diffusion Monte Carlo on cohesion (with LDA's fixed nodes, against r2SCAN) gives anti-Ruddlesden-Popper Ca$_{4}$Sb$_{2}$O a cohesive energy correction ΔE$_{coh}$ from diffusion quantum Monte Carlo of -0.19 eV per atom. diffusion Monte Carlo on cohesion (with LDA's fixed nodes, against r2SCAN) predicts that TeO3 (space group R-3c) has a cohesive energy correction ΔE$_{coh}$ from diffusion quantum Monte Carlo of -0.37 eV per atom. diffusion Monte Carlo on cohesion (with LDA's fixed nodes, against r2SCAN+rVV10) predicts that β-selenium dioxide has a cohesive energy correction ΔE$_{coh}$ from diffusion quantum Monte Carlo of -0.26 eV per atom. diffusion Monte Carlo on cohesion (with LDA's fixed nodes, against r2SCAN+rVV10) gives monoclinic BaSe$_{2}$ (barium diselenide) (space group No. 15) a cohesive energy correction ΔE$_{coh}$ from diffusion quantum Monte Carlo of -0.17 eV per atom. diffusion Monte Carlo on cohesion (with LDA's fixed nodes, against r2SCAN+rVV10) gives tetragonal Be$_{4}$As$_{2}$Te (space group No. 119) a cohesive energy correction ΔE$_{coh}$ from diffusion quantum Monte Carlo of -0.34 eV per atom. diffusion Monte Carlo on cohesion (with LDA's fixed nodes, against r2SCAN+rVV10) predicts that Zr2N2S (space group P-3m1) has a cohesive energy correction ΔE$_{coh}$ from diffusion quantum Monte Carlo of 0.02 eV per atom. diffusion Monte Carlo on cohesion (with LDA's fixed nodes, against r2SCAN) predicts that Be18Al2SiC11 (space group P3m1) has a cohesive energy correction ΔE$_{coh}$ from diffusion quantum Monte Carlo of -0.26 eV per atom. diffusion Monte Carlo on cohesion (with LDA's fixed nodes, against r2SCAN+rVV10) predicts that monoclinic IO$_{2}$ (iodine dioxide) (space group No. 5) has a cohesive energy correction ΔE$_{coh}$ from diffusion quantum Monte Carlo of -0.29 eV per atom. diffusion Monte Carlo on cohesion (with LDA's fixed nodes, against r2SCAN) predicts that trigonal Na$_{2}$CaO$_{2}$ (space group No. 164) has a cohesive energy correction ΔE$_{coh}$ from diffusion quantum Monte Carlo of -0.02 eV per atom. diffusion Monte Carlo on cohesion (with LDA's fixed nodes, against r2SCAN) predicts that trigonal SrMg$_{2}$N$_{2}$ (space group No. 164) has a cohesive energy correction ΔE$_{coh}$ from diffusion quantum Monte Carlo of -0.11 eV per atom. diffusion Monte Carlo on cohesion (with LDA's fixed nodes, against r2SCAN) predicts that monoclinic CsSeO$_{3}$ (space group No. 11) has a cohesive energy correction ΔE$_{coh}$ from diffusion quantum Monte Carlo of -0.09 eV per atom. diffusion Monte Carlo on cohesion (with LDA's fixed nodes, against r2SCAN+rVV10) predicts that alpha-TeO2 (space group P41212) has a cohesive energy correction ΔE$_{coh}$ from diffusion quantum Monte Carlo of -0.35 eV per atom.